DFT results

Within r²SCAN+rVV10 on rescaled rev-vdW-DF2 geometries, Mo_Al in RuAl(110) (Al/Ru-terminated, site depth 4.2 Å) (remark: the same calculation in rev-vdW-DF2 missed its lab check on pure metals; the slab may have a lower magnetic state) is found to have a substitution energy (Mo taken from solid Mo, Al returned to solid Al) of 0.56 eV.